Simulation summary

crystal  system  functional  remark  mean Z* of Te [e]  mean Z* of Hf [e]  mean Z* of O [e]
tetragonal (P42/nmc) HfO2 with Te on 12.5% of the cation sites  stress-free, one quasi-random Hf28Te4O64 cell  r²SCAN+rVV10  the tetragonal cell is distorted, and is tetragonal only on average  5.12  5.25  -2.62